Q: What does r²SCAN give for the Ti-V-Pd compound Ti₂VPd (P4₂/mmc)?
A: The formation energy per atom is -0.3 eV per atom.

Q: What does r²SCAN give for the sodium copper chloride Na₆CuCl₈ (I4/mmm)?
A: The formation energy per atom is -1.8 eV per atom.

Q: What does r²SCAN give for the rhodium vanadium oxide RhVO₄ (Cmcm)?
A: The formation energy per atom is -1.9 eV per atom.

Q: What does r²SCAN give for the Co-Ir-Al compound CoIrAl₂ (P4/mmm)?
A: The formation energy per atom is -0.8 eV per atom.

Q: What does r2SCAN+rVV10 give for C₉H₁₀ClN₃O (P-1)?
A: The formation energy per atom is -0.2 eV per atom.

Q: What does r²SCAN give for the Ti-Rh-Zn compound Ti₆Rh₅Zn (C2/m)?
A: The formation energy per atom is -0.7 eV per atom.

Task: estimate the r2SCAN+rVV10 result for the cesium potassium arsenide Cs₂KAs (P6₃/mmc).
Answer: formation energy per atom -0.5 eV per atom

Task: estimate the r2SCAN+U result for the mercury nickel osmium oxide HgNiOsO₆ (P312).
Answer: formation energy per atom -0.9 eV per atom

Q: What does r2SCAN+rVV10 give for the cesium chloride CsCl₅ (C2/m)?
A: The formation energy per atom is -1.0 eV per atom.

Q: What does r²SCAN give for the La-Fe-Al compound LaFeAl₄ (Pmma)?
A: The formation energy per atom is -0.4 eV per atom.

Task: estimate the r2SCAN+rVV10 result for the thulium aluminum sulfide TmAlS₃ (Ama2).
Answer: formation energy per atom -1.8 eV per atom

Task: estimate the r2SCAN+rVV10 result for RbKSiSe₂S (C2/m).
Answer: formation energy per atom -1.2 eV per atom

Q: What does r²SCAN give for the zirconium iridium aluminum silicide Zr₃IrAl₃Si₂ (P-62m)?
A: The formation energy per atom is -0.8 eV per atom.

Task: estimate the r²SCAN result for the iron cobalt aluminum germanide FeCoAlGe (P4mm).
Answer: formation energy per atom -0.1 eV per atom

Q: What does r²SCAN give for the lanthanum scandium tin carbide La₂ScSnC (P4/mmm)?
A: The formation energy per atom is -0.6 eV per atom.

Task: estimate the r²SCAN result for Tl2Cr2US6 (C2/m).
Answer: formation energy per atom -1.1 eV per atom